compound  system  theory  remark  core-level Ir 4f7/2 binding energy (from the Fermi level, calibrated to one measured line) [eV]  core-level Ir 4f7/2 binding-energy shift (relative to the substrate's own line) [eV]
bare Ir(111) surface  surface Ir atom (bonded to 9 Ir, and to O of the adsorbate; 0.1 Å above the adsorbate-free surface's top heavy atom) beside intact adsorbed EtCOOH, at a coverage of 0.98/nm²  RPBE ΔSCF on r2SCAN+rVV10 geometries  its lab check passed, but had no case like this  60.70  -0.11